First-principles data

According to PBE, cubic SnPb3Se4 in Pm-3m, cubic (remark: doubtful: it includes the strain energy of another functional's geometry) has an energy of mixing from PbSe and SnSe in the Fm-3m structure of 5.005 meV/atom.
According to WC, Sn3PbSe4 in Pm-3m (remark: doubtful: it includes the strain energy of another functional's geometry) has an energy of mixing from PbSe and SnSe in the Fm-3m structure of 5.777 meV/atom.